Calculations on LiTlSr2O4 [P2/m] with r2SCAN meta-GGA yield a net magnetic moment μ of 0.00 μ_B/atom.

Calculations on ErSF [P4/nmm, no. 129] with DFT (PBE) yield a modulus of rigidity (G) of 57 GPa and an elastic modulus (E) of 145 GPa.

Calculations on KVCl3 [P63/mmc, no. 194] with r2SCAN meta-GGA yield a volume per atom of 24.8 Å3/atom.

Calculations on CeFe2P2 [I4/mmm] with DFT (PBE) yield a formation energy of -1.01 eV per atom.

Calculations on Ti5MoCu2 [I4/mmm, no. 139] with DFT (PBE) yield a modulus of rigidity (G) of 37 GPa and an elastic modulus (E) of 102 GPa.

With r2SCAN meta-GGA, we obtain for BaPd2Cu3 [P6/mmm, no. 191] a volume per atom of 17.7 Å3/atom.

With r²SCAN+U, we obtain for LiMnGaF7 [C2, no. 5] a net magnetic moment μ of 0.00 μ_B/atom.

With DFT (PBE), we obtain for V2BAs [P63/mmc, no. 194] a volumetric mass density of 6.29 g cm⁻³, an E_coh per atom of 5.51 eV per atom and a density of states at the Fermi energy of 0.40 per eV per atom.

Calculations on FeHfF6 [P-1] with r²SCAN+U yield a volumetric mass density of 4.75 g cm⁻³ and an E_compound − E_competing phases of 15 meV per atom.

With r2SCAN meta-GGA, we obtain for BiClF8 [Cmcm, no. 63] a formation energy of -1.45 eV per atom.

Calculations on barium nickel vanadate [R-3, no. 148] with r²SCAN+rVV10 yield a formation energy of -2.42 eV per atom.

With DFT (PBEsol), we obtain for CuF2·2H2O [C2/m] a bandwidth of the frontier d states of 0.86 eV, a largest transfer integral within the frontier d-band manifold of 0.102 eV, an electronic dimensionality from the connectivity of the dominant hopping integrals of 2 and a frontier d-level spread of 0.00 eV.

With r²SCAN+U, we obtain for CrSbO4 [I41md] a maximal altermagnetic spin-splitting energy of 0.40 eV, an average altermagnetic spin splitting of 0.073 eV and an E(lowest non-altermagnetic order) − E(lowest altermagnetic order) of 4.0 meV per magnetic atom.

With r2SCAN meta-GGA, we obtain for CaCoGe3 [I4mm, no. 107] a net magnetic moment μ of 0.00 μ_B/atom.

Calculations on As2Te12Cl4 [C2, no. 5] with HSE06 hybrid DFT yield a calculated minimum direct band gap of 1.16 eV.

Calculations on K2TlReO6 [Fm-3m, no. 225] with HSE06 hybrid DFT yield a calculated energy gap of 2.84 eV.

Calculations on Cs2Rh2Sn3O10 [C2/m, no. 12] with r2SCAN meta-GGA yield a bulk modulus B of 122 GPa.

Calculations on AgCrO4 [C2/c, no. 15] with r²SCAN+U yield a volume per atom of 16.2 Å3/atom.

With r2SCAN meta-GGA, we obtain for AsSeS [P3121, no. 152] a volumetric mass density of 3.42 g cm⁻³ and an E_coh per atom of 2.88 eV per atom.

With r²SCAN+rVV10, we obtain for RbMn2CuP2 [P4/nmm, no. 129] a net magnetic moment μ of 0.00 μ_B/atom.

Calculations on Mn11SiO24 [Cmmm] with r²SCAN+U yield a calculated energy gap of 0.73 eV.

With HSEsol, we obtain for tetragonal TlInTe2 [I4/mcm] a calculated minimum direct band gap of 0.94 eV, a volumetric mass density of 7.47 g cm⁻³ and an E_compound − E_competing phases of -75 meV per atom.

With DFT (PBE), we obtain for MgIn2Ga [P4/nmm] a volume per atom of 23.6 Å3/atom.

With DFT (PBE), we obtain for AgF4 [R-3, no. 148] a formation energy of -0.78 eV per atom.

With r2SCAN meta-GGA, we obtain for Zn2TcO4 [Imm2] a calculated energy gap of 1.49 eV.

Calculations on Na6PdI8 [C2/m, no. 12] with r²SCAN+rVV10 yield a volume per atom of 33.9 Å3/atom.

With r2SCAN meta-GGA, we obtain for Cr2TiO6 [P42/mnm] a volume per atom of 9.8 Å3/atom.

Calculations on Ta2Co3Si4 [Cmce, no. 64] with r2SCAN meta-GGA yield a volume per atom of 12.3 Å3/atom.

Calculations on ScBe2CN [P3m1, no. 156] with r²SCAN+rVV10 yield a volumetric mass density of 3.42 g cm⁻³, an E_compound − E_competing phases of 88 meV per atom and an E_coh per atom of 5.89 eV per atom.

With r2SCAN meta-GGA, we obtain for V2(BO3)(CO3) [P2/c, no. 13] a calculated energy gap of 0.12 eV.

Calculations on MnNb2S4 [Cc] with r²SCAN+rVV10 yield a site magnetic moment (max.) of 4.14 μB, a magnetic polarization J of 0.00 T and an energy of the lowest non-ferromagnetic order relative to the ferromagnetic state of -32 meV per magnetic atom.

With DD-r²SCANH with spin-orbit coupling, we obtain for IrTeBr [P3m1] a calculated energy gap of 1.75 eV.